Simulation summary

Ru2Cl5Br (Amm2) was studied in PBE+D3(BJ), where its longest Br bond length in the first coordination shell equals 2.482 Å.
Within PBE+D3(BJ), TiF2Br2 (Cmmm) (+1% biaxial strain in the (010) plane) is found to have a longest Br bond length in the first coordination shell of 2.401 Å and a strain component in the direction normal to (010) of -0.219 %.
Th2N2BrCl (P21/m) (+1.5% biaxial strain in the (001) plane) was studied in DFT (r2SCAN), where its longest Br bond length in the first coordination shell equals 4.170 Å and its strain component in the direction normal to (001) equals -0.864 %.
Within PBE+D3(BJ), VBrCl (Cm) (-1% uniaxial strain along [100]) is found to have a longest Br bond length in the first coordination shell of 2.592 Å and an average lateral strain of 0.222 %.
Cs2SnBr3I3 (Fmm2) (+1.2% biaxial strain in the (100) plane) was studied in DFT-PBE, where its longest Br bond length in the first coordination shell equals 2.681 Å and its strain component in the direction normal to (100) equals -1.313 %.
Within DFT-PBE, CuIn2Se3Br (P1) (+1% uniaxial strain along [100]) is found to have a longest Br bond length in the first coordination shell of 2.754 Å and an average lateral strain of -0.306 %.
Within DFT-PBEsol, In2BiBr (Imm2) (+0.75% biaxial strain in the (001) plane) is found to have a longest Br bond length in the first coordination shell of 3.034 Å and a strain component in the direction normal to (001) of -0.665 %.
Cd3Br4Cl2 (P-1) (-3.6% biaxial strain in the (100) plane) was studied in r2SCAN+D3(BJ), where its longest Br bond length in the first coordination shell equals 2.758 Å and its strain component in the direction normal to (100) equals 3.179 %.